Relaxed structures from a DFT study of these cases:
- an N vacancy with added H near the interface of SiO2 on the polar faces of GaN
- an N vacancy near the interface of SiO2 on the polar faces of GaN

They can include metastable forms and reference structures, such as a clean host or a free molecule. Learned potentials proposed many of the starting structures, and made any amorphous part.

A periodic cell (Ga79H7N74O73Si33, charge +4), relaxed in HSE06:
266
Lattice="11.4786 0 0 -0.4415 11.4701 0 0.483 -0.349 25.1699" pbc="T T T"
H 4.149 2.694 0.011
N 8.431 7.209 0.482
N 2.332 8.765 0.578
N 9.379 4.177 0.715
N 5.378 7.998 0.713
N 4.57 11.107 0.673
N 1.896 0.387 0.814
N 6.237 4.881 0.783
N 3.207 5.712 0.758
N 0.113 6.457 0.774
N 10.713 9.539 0.819
N 10.315 1.164 0.889
N 7.192 1.915 0.922
N 1.006 3.432 0.862
N 7.696 10.334 0.868
N 4.099 2.694 1.027
Ga 8.01 5.429 1.261
Ga 1.869 7.042 1.348
Ga 10.24 7.717 1.254
Ga 7.175 8.528 1.331
Ga 4.045 9.333 1.292
Ga 1.053 10.015 1.315
Ga 6.74 0.106 1.408
Ga 3.694 0.855 1.404
Ga 8.981 2.414 1.423
Ga 11.119 4.709 1.383
Ga 4.979 6.188 1.403
Ga 0.579 1.643 1.466
Ga 5.872 3.172 1.537
Ga 2.751 3.968 1.47
Ga 9.451 10.863 1.472
N 8.042 5.476 3.279
N 1.871 7.007 3.329
N 10.228 7.748 3.267
N 7.164 8.508 3.301
N 4.074 9.294 3.295
N 1.001 10.036 3.306
N 6.729 0.102 3.377
N 3.651 0.863 3.38
N 0.571 1.645 3.412
N 8.938 2.413 3.396
N 2.744 3.955 3.412
N 11.129 4.692 3.351
N 4.957 6.234 3.352
N 9.401 10.817 3.414
N 5.85 3.171 3.464
Ga 0.092 6.489 3.922
Ga 8.486 7.239 3.939
Ga 5.389 8.024 3.943
Ga 10.722 9.515 3.941
Ga 1.883 0.339 3.969
Ga 10.273 1.142 4
Ga 7.175 1.881 4.008
Ga 4.065 2.655 4.01
Ga 0.976 3.437 4.004
Ga 9.357 4.212 3.96
Ga 6.293 4.975 3.978
Ga 3.189 5.743 3.987
Ga 2.32 8.784 3.959
Ga 7.618 10.296 3.954
Ga 4.524 11.056 3.982
N 1.865 0.341 5.941
N 9.349 4.212 5.946
N 0.091 6.481 5.929
N 8.478 7.25 5.945
N 5.385 8.015 5.94
N 2.306 8.78 5.95
N 10.714 9.521 5.926
N 7.605 10.299 5.935
N 10.256 1.128 5.975
N 7.146 1.889 5.966
N 4.053 2.664 5.981
N 0.963 3.43 5.964
N 6.272 4.976 5.951
N 3.191 5.738 5.953
N 4.512 11.056 5.965
Ga 0.563 1.628 6.545
Ga 8.913 2.414 6.521
Ga 5.83 3.188 6.549
Ga 10.255 7.757 6.532
Ga 7.145 8.532 6.532
Ga 9.383 10.789 6.523
Ga 6.723 0.102 6.551
Ga 3.618 0.865 6.551
Ga 2.726 3.96 6.554
Ga 11.119 4.7 6.551
Ga 8.021 5.466 6.559
Ga 4.949 6.233 6.581
Ga 1.857 6.996 6.552
Ga 4.063 9.279 6.575
Ga 0.981 10.046 6.575
N 6.722 0.104 8.539
N 3.607 0.873 8.525
N 0.571 1.611 8.522
N 8.886 2.416 8.48
N 5.822 3.209 8.53
N 2.696 3.977 8.514
N 1.842 6.987 8.533
N 7.139 8.541 8.544
N 9.391 10.774 8.51
N 11.103 4.677 8.564
N 8 5.473 8.586
N 4.945 6.225 8.586
N 10.236 7.757 8.555
N 4.056 9.273 8.59
N 0.968 10.046 8.584
Ga 10.238 1.137 8.991
Ga 8.456 7.265 9.011
Ga 7.125 1.912 9.107
Ga 4.027 2.695 9.053
Ga 0.976 3.384 9.128
Ga 9.317 4.167 9.106
Ga 0.09 6.473 9.111
Ga 7.631 10.326 9.13
Ga 4.5 11.096 9.104
Ga 1.876 0.349 9.21
Ga 6.241 4.954 9.24
Ga 3.165 5.727 9.206
Ga 5.395 7.995 9.159
Ga 2.263 8.749 9.171
Ga 10.702 9.524 9.194
N 10.198 1.158 10.884
N 3.98 2.746 10.949
N 7.087 1.921 11.076
N 9.293 4.165 11.133
N 0.028 6.432 11.101
O 8.386 7.318 11.083
N 7.7 10.344 11.135
N 4.485 11.103 11.107
N 0.91 3.332 11.178
N 3.163 5.739 11.16
N 5.416 8.026 11.211
N 2.279 8.729 11.159
N 1.898 0.345 11.287
N 10.708 9.44 11.303
Ga 11.085 4.633 11.444
N 6.27 4.965 11.376
Ga 4.033 9.31 11.44
Ga 6.717 0.145 11.665
Ga 3.703 1.015 11.718
Ga 0.421 1.506 11.675
Ga 8.869 2.335 11.656
Ga 5.702 3.081 11.729
Ga 10.207 7.633 11.73
Ga 9.501 10.901 11.662
Ga 2.7 3.941 11.8
Ga 8.077 5.457 11.816
Ga 7.103 8.674 11.759
Ga 4.872 6.245 11.945
Ga 1.825 6.948 11.889
Ga 1.046 10.008 11.977
O 10.939 0.309 13.162
O 4.83 1.903 13.156
O 9.254 6.262 13.19
H 2.669 3.852 13.328
O 8.894 1.958 13.432
H 1.51 6.851 13.393
O 6.237 11.239 13.413
O 7.335 8.888 13.743
O 1.407 9.832 13.748
O 4.909 6.538 13.752
Si 9.85 0.947 14.228
H 7.016 8.153 14.289
Si 7.079 10.465 14.485
O 6.16 3.474 14.63
Si 4.977 2.336 14.728
O 10.242 4.307 14.743
Si 9.426 5.693 14.743
O 3.071 8.067 14.848
O 8.541 11.105 14.751
Si 2.397 9.526 14.961
O 3.618 10.599 14.959
Si 3.975 6.746 15.059
O 3.585 2.904 15.297
O 7.909 5.409 15.269
O 2.967 5.484 15.262
O 10.629 1.744 15.386
O 1.037 3.568 15.576
O 10.285 6.794 15.593
O 5.497 1.164 15.691
Si 10.951 3.274 15.818
Si 6.976 4.174 15.849
O 6.144 10.219 15.761
Si 2.567 4.031 15.858
Si 4.756 11.078 16.011
O 4.907 6.993 16.386
O 1.659 9.643 16.402
O 7.925 3.117 16.599
O 9.032 8.733 16.73
O 10.716 10.579 16.834
O 5.867 4.677 16.894
Si 10.076 7.534 17.021
O 10.348 3.477 17.322
O 2.652 4.116 17.44
Si 0.551 9.905 17.497
Si 9.302 10.133 17.518
O 4.261 10.88 17.508
Si 5.426 6.062 17.62
O 8.086 11.142 17.677
O 0.065 8.125 17.836
Si 8.838 3.237 17.948
O 9.467 6.497 18.031
O 6.769 6.594 18.377
O 4.213 5.827 18.664
O 0.975 10.79 18.747
Si 2.846 4.946 18.791
O 8.646 1.929 18.853
O 8.31 4.456 18.873
Si 4.892 -0.086 19.045
O 1.542 5.947 18.98
Si 8.195 6.062 18.953
O 9.758 9.665 18.993
Si 8.021 0.452 19.05
O 6.441 0.357 19.181
O 4.032 1.269 19.263
Si 0.835 7.333 19.378
O 1.946 8.412 19.727
O 2.973 3.8 19.898
O 4.002 10.102 19.939
Si 1.269 -0.005 20.262
O 1.732 1.532 20.326
Si 3.206 2.241 20.285
O 8.652 -0.256 20.36
O 8.492 6.709 20.39
O 11.106 7.171 20.428
Si 9.545 10.326 20.468
O 11.223 -0.157 20.752
Si 2.803 9.388 20.78
Si 9.681 7.425 21.234
O 1.776 10.569 21.188
O 9.469 9.019 21.388
O 4.053 2.344 21.64
O 3.169 8.52 22.066
O 5.301 0.124 22.398
O 9.57 6.821 22.741
Si 4.816 1.583 22.834
O 4.979 4.721 23.507
O 11.02 4.7 23.548
O 5.479 8.989 23.468
O 1.135 0.728 23.604
O 9.906 2.262 23.611
O 6.01 2.356 23.608
O 2.311 4.974 23.606
O 6.877 6.594 23.641
O 1.256 7.637 23.581
O 8.376 4.456 23.672
Si 2.644 8.454 23.673
O 8.172 8.639 23.806
O 2.455 10.094 23.825
O 9.815 10.622 23.814
Ga 5.499 10.741 23.845
O 7.697 -0.257 23.863
O 4.058 7.046 23.881
Si 8.455 7.055 23.91
O 3.64 1.225 23.951
Ga 6.601 4.081 23.993
Ga 0.789 5.913 23.986
Ga 10.88 0.83 24.078
Si 9.814 3.793 24.056
Si 3.725 5.403 24.147
Si 5.656 7.588 24.128
Si 2.469 0.132 24.211
Si 8.363 10.158 24.267
H 1.535 3.084 25.01
H 11.145 9.282 24.971
H 7.628 1.531 25.068

A periodic cell (Ga79H7N74O73Si33, charge +2), relaxed in HSE06:
266
Lattice="11.4786 0 0 -0.4415 11.4701 0 0.483 -0.349 25.1699" pbc="T T T"
N 2.271 8.858 0.445
N 8.428 7.217 0.519
N 4.56 11.12 0.604
N 9.349 4.197 0.708
N 3.193 5.744 0.718
N 0.089 6.491 0.722
N 5.381 8.021 0.692
N 6.218 4.893 0.754
N 10.678 9.572 0.829
N 7.687 10.357 0.847
N 1.855 0.468 0.852
N 10.279 1.201 0.914
N 7.162 1.936 0.903
N 0.976 3.481 0.855
N 4.073 2.734 0.971
Ga 4.04 9.356 1.213
Ga 3.686 0.892 1.338
Ga 7.981 5.444 1.265
Ga 1.85 7.071 1.262
Ga 10.224 7.745 1.251
Ga 7.164 8.555 1.324
Ga 0.995 10.098 1.314
Ga 6.724 0.122 1.372
Ga 8.941 2.445 1.431
Ga 2.728 4.009 1.435
Ga 11.09 4.751 1.361
Ga 4.963 6.213 1.369
Ga 0.531 1.715 1.493
Ga 5.843 3.196 1.52
Ga 9.422 10.898 1.483
N 10.214 7.782 3.247
N 4.05 9.322 3.22
N 6.711 0.127 3.338
N 3.642 0.898 3.325
N 11.107 4.734 3.325
N 8.02 5.505 3.265
N 4.943 6.264 3.316
N 1.857 7.052 3.25
N 7.149 8.541 3.281
N 0.985 10.074 3.281
N 0.547 1.689 3.419
N 8.911 2.45 3.39
N 5.828 3.201 3.437
N 2.725 3.989 3.375
N 9.379 10.851 3.411
Ga 1.876 0.383 3.94
Ga 3.171 5.783 3.943
Ga 0.082 6.53 3.894
Ga 8.47 7.271 3.925
Ga 5.371 8.057 3.908
Ga 2.308 8.816 3.922
Ga 10.704 9.547 3.93
Ga 7.595 10.324 3.946
Ga 4.503 11.084 3.941
Ga 10.249 1.177 3.995
Ga 7.148 1.906 3.987
Ga 4.043 2.686 3.982
Ga 0.958 3.485 3.99
Ga 9.338 4.25 3.954
Ga 6.272 5.006 3.965
N 1.858 0.383 5.899
N 10.243 1.166 5.948
N 7.127 1.917 5.931
N 4.036 2.696 5.941
N 0.951 3.473 5.936
N 9.334 4.252 5.925
N 6.256 5.009 5.925
N 3.174 5.775 5.904
N 0.082 6.524 5.883
N 8.466 7.285 5.906
N 5.377 8.051 5.893
N 2.305 8.813 5.897
N 10.706 9.557 5.893
N 7.588 10.328 5.909
N 4.499 11.086 5.916
Ga 6.708 0.13 6.535
Ga 3.611 0.895 6.526
Ga 0.552 1.666 6.518
Ga 8.894 2.447 6.493
Ga 5.814 3.216 6.524
Ga 2.716 3.998 6.527
Ga 11.11 4.747 6.531
Ga 1.845 7.034 6.523
Ga 10.238 7.794 6.518
Ga 7.136 8.557 6.529
Ga 0.98 10.083 6.536
Ga 9.368 10.824 6.502
Ga 8.005 5.514 6.553
Ga 4.931 6.276 6.552
Ga 4.061 9.31 6.552
N 8.87 2.444 8.43
N 6.714 0.133 8.506
N 3.607 0.902 8.49
N 0.562 1.65 8.482
N 5.806 3.228 8.487
N 2.691 4.009 8.478
N 11.101 4.728 8.52
N 4.925 6.271 8.535
N 1.834 7.027 8.484
N 10.223 7.805 8.502
N 7.141 8.562 8.518
N 4.069 9.304 8.548
N 0.987 10.09 8.511
N 9.379 10.817 8.456
N 7.983 5.518 8.554
Ga 10.224 1.172 8.962
Ga 4.015 2.723 9.032
Ga 9.307 4.199 9.047
Ga 7.118 1.939 9.091
Ga 0.964 3.424 9.1
Ga 0.073 6.54 9.095
Ga 8.465 7.305 9.076
Ga 2.273 8.789 9.129
Ga 10.714 9.581 9.146
Ga 7.628 10.348 9.121
Ga 4.499 11.123 9.092
Ga 1.87 0.386 9.175
Ga 6.204 4.983 9.191
Ga 3.152 5.767 9.175
Ga 5.405 8.025 9.172
N 10.186 1.205 10.846
N 3.959 2.763 10.927
N 9.289 4.188 11.02
N 7.087 1.949 11.051
N 0.886 3.381 11.133
N 3.147 5.763 11.115
N 0.016 6.516 11.055
O 8.414 7.304 11.083
N 2.299 8.762 11.091
N 10.772 9.579 11.122
N 7.701 10.361 11.082
N 4.487 11.133 11.092
N 1.902 0.406 11.241
N 6.189 4.967 11.236
N 5.432 8.047 11.208
Ga 11.063 4.714 11.343
Ga 4.051 9.327 11.444
Ga 8.874 2.382 11.636
Ga 7.986 5.438 11.645
Ga 9.502 10.931 11.605
Ga 6.745 0.157 11.665
Ga 3.702 1.04 11.674
Ga 0.4 1.544 11.651
Ga 5.687 3.11 11.69
Ga 2.676 3.977 11.773
Ga 1.815 6.985 11.838
Ga 4.858 6.266 11.923
Ga 10.312 7.833 11.855
Ga 7.149 8.685 11.878
Ga 1.064 10.057 11.896
O 10.955 0.346 13.12
O 4.891 2.081 13.186
H 2.615 3.876 13.301
O 8.529 5.596 13.339
O 6.658 -0.128 13.416
O 8.971 2.036 13.418
H 1.574 6.894 13.354
H 10.095 7.88 13.361
O 1.539 9.807 13.631
O 7.357 8.952 13.66
O 4.837 6.329 13.75
Si 9.846 0.938 14.211
Si 7.076 10.392 14.376
Si 9.159 5.439 14.743
O 8.517 11.133 14.695
Si 4.977 2.417 14.785
O 3.237 8.092 14.842
O 6.171 3.567 14.883
Si 2.421 9.495 14.93
O 10.085 4.183 14.984
O 3.569 10.643 15.018
Si 3.981 6.679 15.073
O 3.559 2.984 15.305
O 2.842 5.53 15.314
O 10.637 1.659 15.43
O 9.813 6.788 15.376
O 5.422 1.21 15.74
O 0.987 3.556 15.675
O 6.145 10.278 15.705
Si 2.516 4.064 15.914
O 7.847 5.537 15.886
Si 10.93 3.161 15.952
Si 4.769 11.088 16.012
Si 6.88 4.109 16.217
O 1.553 9.492 16.28
O 4.928 6.77 16.439
Si 8.793 7.04 16.589
O 8.296 8.545 16.707
O 7.929 3.065 16.805
O 10.556 9.914 16.888
O 5.773 4.487 17.29
O 10.384 3.305 17.485
O 2.676 4.144 17.492
Si 0.556 9.588 17.522
O 4.325 10.816 17.533
Si 9.097 9.726 17.553
O 8.157 11.015 17.745
Si 5.355 5.978 17.802
O 9.269 6.465 17.977
Si 8.888 3.122 18.135
O 0.54 8.166 18.319
O 0.996 10.792 18.521
O 6.735 6.478 18.551
O 4.153 5.847 18.848
Si 2.825 4.89 18.901
O 8.681 1.798 18.998
O 9.426 9.205 19.042
Si 4.938 -0.178 19.075
Si 8.065 0.304 19.105
O 8.387 4.358 19.066
Si 8.198 5.963 19.11
O 6.48 0.279 19.221
O 1.548 5.828 19.195
O 4.059 1.163 19.306
Si 1.025 7.301 19.613
O 3.016 3.68 19.922
Si 1.257 -0.108 20.04
O 4.075 10.035 20.028
O 1.684 1.443 20.217
Si 3.174 2.118 20.283
O 2.27 8.084 20.263
Si 9.512 10.095 20.408
O 8.201 11.028 20.42
O 8.611 6.619 20.5
O 10.756 11.115 20.452
O 11.253 7.065 20.64
Si 2.899 9.401 20.967
O 1.744 10.527 21.053
Si 9.82 7.338 21.336
O 9.597 8.931 21.499
O 3.944 2.207 21.689
O 5.338 0.057 22.34
O 3.241 8.949 22.49
Si 4.81 1.483 22.826
O 9.664 6.743 22.849
O 5.725 8.958 23.409
O 4.917 4.505 23.495
O 1.124 7.636 23.505
O 9.752 2.238 23.627
O 6.008 2.253 23.6
O 8.346 4.428 23.643
O 11.047 4.587 23.553
O 2.317 5.038 23.562
O 1.093 1.183 23.741
O 6.959 6.571 23.659
O 7.761 -0.248 23.822
O 4.251 6.925 23.812
O 8.316 8.637 23.816
Si 2.275 8.699 23.792
Ga 5.578 10.695 23.777
O 9.88 10.661 23.837
Ga 0.754 5.89 23.931
Si 8.511 7.052 23.949
O 1.614 10.192 23.881
O 3.673 1.021 23.955
Ga 6.585 4.016 23.97
Ga 10.826 0.901 24.106
Si 9.77 3.775 24.053
Si 3.762 5.392 24.089
Si 5.717 7.561 24.09
Si 8.418 10.167 24.249
Si 2.283 0.272 24.261
H 7.616 1.556 25.048
H 1.47 3.079 25.003
H 11.107 9.345 24.984
H 4.639 2.41 25.127

A periodic cell (Ga79H7N74O73Si33, charge +1, net moment 1 μB), relaxed in HSE06:
266
Lattice="11.4786 0 0 -0.4415 11.4701 0 0.483 -0.349 25.1699" pbc="T T T"
N 8.435 7.23 0.515
N 2.278 8.873 0.454
N 4.566 11.135 0.618
N 9.352 4.21 0.717
N 3.195 5.757 0.731
N 0.092 6.506 0.731
N 5.385 8.031 0.705
N 6.22 4.905 0.762
N 10.684 9.587 0.839
N 1.861 0.482 0.862
N 10.283 1.214 0.922
N 7.166 1.949 0.913
N 0.981 3.495 0.865
N 7.693 10.369 0.854
N 4.078 2.747 0.981
Ga 4.046 9.37 1.226
Ga 7.984 5.46 1.269
Ga 1.853 7.087 1.273
Ga 10.227 7.759 1.259
Ga 7.172 8.566 1.33
Ga 1.002 10.111 1.325
Ga 6.731 0.134 1.386
Ga 3.691 0.907 1.354
Ga 8.946 2.458 1.442
Ga 2.732 4.022 1.449
Ga 11.094 4.766 1.371
Ga 4.967 6.224 1.383
Ga 0.535 1.728 1.503
Ga 5.847 3.209 1.533
Ga 9.426 10.912 1.495
N 4.054 9.338 3.232
N 3.645 0.915 3.339
N 11.111 4.75 3.332
N 8.023 5.521 3.269
N 4.946 6.278 3.329
N 1.861 7.069 3.26
N 10.216 7.798 3.255
N 7.154 8.556 3.288
N 0.989 10.091 3.292
N 6.715 0.143 3.35
N 0.549 1.705 3.427
N 8.915 2.465 3.399
N 5.831 3.217 3.449
N 2.729 4.005 3.386
N 9.383 10.868 3.423
Ga 0.085 6.547 3.907
Ga 8.473 7.285 3.939
Ga 5.375 8.072 3.922
Ga 2.311 8.832 3.937
Ga 10.707 9.563 3.945
Ga 1.877 0.402 3.958
Ga 10.253 1.196 4.014
Ga 7.153 1.923 4.005
Ga 4.045 2.704 4.002
Ga 0.961 3.501 4.003
Ga 9.341 4.267 3.965
Ga 6.278 5.022 3.981
Ga 3.174 5.798 3.961
Ga 7.598 10.339 3.961
Ga 4.506 11.101 3.956
N 1.858 0.405 5.915
N 7.131 1.937 5.946
N 0.953 3.491 5.942
N 9.335 4.27 5.927
N 6.26 5.026 5.938
N 3.175 5.791 5.918
N 0.084 6.543 5.888
N 8.468 7.3 5.917
N 5.38 8.069 5.903
N 2.306 8.833 5.909
N 10.708 9.575 5.905
N 7.59 10.345 5.921
N 4.501 11.106 5.928
N 10.247 1.188 5.965
N 4.035 2.717 5.958
Ga 3.612 0.915 6.546
Ga 0.556 1.694 6.55
Ga 8.898 2.473 6.52
Ga 5.816 3.235 6.546
Ga 11.11 4.764 6.546
Ga 1.845 7.052 6.541
Ga 10.241 7.809 6.535
Ga 7.14 8.572 6.546
Ga 9.371 10.845 6.518
Ga 6.711 0.149 6.553
Ga 2.709 4.016 6.557
Ga 8.011 5.527 6.578
Ga 4.933 6.292 6.569
Ga 4.064 9.329 6.569
Ga 0.982 10.104 6.555
N 6.716 0.155 8.518
N 3.607 0.923 8.503
N 0.566 1.687 8.512
N 8.875 2.475 8.453
N 5.804 3.247 8.502
N 2.676 4.029 8.504
N 11.099 4.749 8.507
N 4.928 6.288 8.546
N 1.833 7.048 8.494
N 10.225 7.821 8.511
N 7.142 8.578 8.53
N 0.989 10.116 8.526
N 9.382 10.84 8.467
N 7.99 5.529 8.57
N 4.071 9.326 8.556
Ga 10.226 1.197 8.982
Ga 7.122 1.963 9.113
Ga 4.008 2.747 9.054
Ga 9.336 4.227 9.108
Ga 0.071 6.537 9.12
Ga 8.467 7.317 9.095
Ga 2.273 8.808 9.145
Ga 7.63 10.367 9.134
Ga 4.5 11.146 9.112
Ga 1.871 0.415 9.202
Ga 0.936 3.474 9.172
Ga 6.21 5.001 9.215
Ga 3.151 5.788 9.192
Ga 5.403 8.043 9.188
Ga 10.715 9.597 9.155
N 10.19 1.227 10.861
N 3.954 2.787 10.944
N 0.026 6.546 11.046
N 7.087 1.967 11.069
N 9.302 4.213 11.059
N 3.145 5.788 11.127
O 8.415 7.316 11.092
N 2.303 8.792 11.102
N 10.77 9.6 11.125
N 7.702 10.376 11.088
N 4.489 11.156 11.101
N 0.855 3.437 11.192
N 6.183 4.986 11.248
N 5.428 8.062 11.215
N 1.906 0.435 11.263
Ga 4.056 9.351 11.462
Ga 9.501 10.952 11.615
Ga 6.748 0.175 11.685
Ga 3.714 1.068 11.716
Ga 0.401 1.582 11.669
Ga 8.878 2.406 11.659
Ga 5.684 3.129 11.712
Ga 11.042 4.792 11.667
Ga 7.979 5.438 11.695
Ga 2.666 4.002 11.793
Ga 1.807 7.011 11.84
Ga 10.323 7.85 11.831
Ga 4.852 6.279 11.95
Ga 7.15 8.692 11.876
Ga 1.059 10.085 11.907
O 10.957 0.318 13.12
O 4.89 2.055 13.184
H 2.66 3.901 13.321
H 10.085 7.834 13.343
O 6.642 -0.178 13.42
O 8.952 1.97 13.42
O 8.435 5.551 13.423
H 1.555 6.895 13.354
O 1.499 9.786 13.639
O 7.354 8.916 13.654
O 4.822 6.322 13.77
Si 9.841 0.889 14.217
Si 9.793 5.462 14.228
Si 7.067 10.346 14.382
O 8.512 11.08 14.685
Si 5.008 2.421 14.787
O 6.159 3.595 14.822
O 3.216 8.07 14.825
O 10.155 4.072 14.897
Si 2.415 9.477 14.916
O 3.565 10.631 14.96
Si 3.962 6.66 15.097
O 3.578 2.952 15.31
O 2.825 5.498 15.312
O 9.919 6.642 15.317
O 10.647 1.581 15.436
O 5.447 1.187 15.716
O 1.025 3.466 15.655
O 6.119 10.235 15.699
Si 10.961 3.092 15.924
Si 2.53 4.024 15.914
O 7.564 5.744 15.932
Si 4.752 11.072 15.976
Si 6.874 4.26 16.124
O 1.582 9.478 16.282
Si 8.71 6.83 16.403
O 4.85 6.768 16.488
O 8.365 8.408 16.557
O 7.955 3.21 16.683
O 10.574 9.851 16.855
O 5.703 4.438 17.223
O 10.399 3.271 17.44
O 2.649 4.108 17.493
Si 0.563 9.553 17.506
Si 9.095 9.569 17.452
O 4.253 10.798 17.484
O 8.139 10.862 17.638
Si 5.34 5.914 17.803
O 9.223 6.371 17.857
Si 8.868 3.119 18.027
O 0.574 8.144 18.323
O 1.001 10.769 18.495
O 6.692 6.387 18.611
O 8.634 1.724 18.776
Si 8.054 0.226 18.947
Si 2.809 4.849 18.901
O 4.139 5.785 18.865
Si 4.916 -0.212 19.024
Si 8.206 5.899 19.034
O 9.412 9.108 18.974
O 6.469 0.208 19.114
O 8.403 4.286 19.059
O 1.531 5.788 19.206
O 4.056 1.133 19.301
Si 1.037 7.271 19.613
O 2.969 3.632 19.923
Si 1.242 -0.162 20.018
O 4.062 10.016 20.007
O 1.677 1.383 20.231
Si 3.159 2.076 20.276
O 2.302 8.025 20.27
Si 9.481 10.035 20.311
O 8.195 11.001 20.292
O 8.653 6.552 20.429
O 10.738 11.041 20.4
O 11.271 7.077 20.656
Si 2.899 9.365 20.951
O 1.716 10.461 21.035
Si 9.801 7.313 21.288
O 9.525 8.902 21.442
O 3.939 2.186 21.68
O 5.337 0.053 22.354
O 3.246 8.944 22.487
Si 4.812 1.486 22.823
O 9.641 6.743 22.82
O 5.727 8.97 23.432
O 4.91 4.505 23.514
O 1.122 7.657 23.524
O 6.014 2.259 23.593
O 9.763 2.251 23.635
O 11.044 4.608 23.566
O 2.316 5.054 23.577
O 8.344 4.431 23.656
O 6.96 6.582 23.668
O 7.769 -0.234 23.831
O 1.1 1.197 23.755
O 4.257 6.932 23.825
Si 2.283 8.713 23.791
O 8.324 8.651 23.82
Ga 5.586 10.709 23.792
O 9.891 10.67 23.847
Ga 0.754 5.91 23.938
Si 8.515 7.065 23.938
O 1.635 10.211 23.884
O 3.68 1.043 23.967
Ga 6.584 4.02 23.974
Ga 10.833 0.911 24.113
Si 9.772 3.788 24.062
Si 3.762 5.402 24.103
Si 5.72 7.57 24.104
Si 2.293 0.289 24.271
Si 8.427 10.179 24.253
H 1.476 3.093 25.013
H 11.113 9.36 24.994
H 7.619 1.568 25.058
H 4.639 2.421 25.136
